Calculated properties

[DFT-r2SCAN] a-InGaZnO₄ (cooling rate 270 K/ps), Zn atom (bonded to 6 O; to 5 O without the defect; 2.98 Å from the defect) at interstitial H (charge -1; as H on metal; nearest metals Ga at 1.6 Å, Ga at 2.2 Å, In at 2.2 Å, Ga at 2.8 Å and Zn at 3.0 Å) (remark: such values missed their lab check; a learned potential made the glass; usually not the lowest form at this charge): ⁶⁷Zn quadrupolar coupling constant C_Q = 24.0 MHz, EFG tensor asymmetry = 0.58